DFT results

C14H12Fe2N2O6 (No. 14), 57Fe Mössbauer spectrum
functional: r2SCAN+rVV10
isomer shift against α-iron (Fe): -0.20 mm/s
quadrupole splitting (Fe): 1.91 mm/s
field gradient Vzz (Fe): 11.2 ×10²¹ V/m²
field gradient's asymmetry (Fe): 0.38

Ag3FeTi8 (No. 123), 57Fe Mössbauer spectrum
functional: r2SCAN meta-GGA
isomer shift against α-iron (Fe): -0.30 mm/s
quadrupole splitting (Fe): 0.18 mm/s
field gradient Vzz (Fe): 1.06 ×10²¹ V/m²
field gradient's asymmetry (Fe): 0.00

FeLa3Sb (No. 221), 57Fe Mössbauer spectrum
functional: r2SCAN+rVV10
isomer shift against α-iron (Fe): -0.31 mm/s
quadrupole splitting (Fe): 0.00 mm/s

Zr6FeBr14 (No. 64), 57Fe Mössbauer spectrum
functional: r2SCAN+rVV10
isomer shift against α-iron (Fe): -0.99 mm/s
quadrupole splitting (Fe): -0.08 mm/s
field gradient Vzz (Fe): -0.44 ×10²¹ V/m²
field gradient's asymmetry (Fe): 0.56